Computed values

alpha-Zn<sub>2</sub>V<sub>2</sub>O<sub>7</sub>, vanadium vacancy defect by r2SCAN with HSE06 band edges (remark: further charges may be stable) => transition level above valence band (+1/0) 1.26 eV, transition level below conduction band (+1/0) 2.77 eV, transition level above valence band (0/-1) 1.93 eV, transition level below conduction band (0/-1) 2.11 eV, transition level above valence band (-1/-2) 2.77 eV, transition level below conduction band (-1/-2) 1.27 eV
trirutile-type Bi<sub>2</sub>MgO<sub>6</sub>, substitutional nitrogen impurity at the oxygen site, site 4f at 0.3 0.3 0 by HSE06 => transition level above valence band (+1/0) 1.02 eV, transition level below conduction band (+1/0) 0.01 eV